Computed values

Calculations on tetragonal CaAl₂S₄ (calcium thioaluminate) (space group I422) (uniaxially strained by +1.6% along [100]) with TASK (remark: doubtful) yield a direction-averaged hole mass mh (harmonic mean) of 1.160 m_0.
Calculations on orthorhombic Na₂Pt₃O₄ (space group Immm) with LAK yield a direction-averaged hole mass mh (harmonic mean) of 0.476 m_0.
Calculations on Zn2HgS2Te (space group I-4m2) (at 1.5 GPa) with r²SCAN yield a direction-averaged hole mass mh (harmonic mean) of 0.222 m_0.
Calculations on monoclinic Ga₅Al₃Sb₆As₂ (space group Cm) with r²SCAN yield a direction-averaged hole mass mh (harmonic mean) of 0.131 m_0.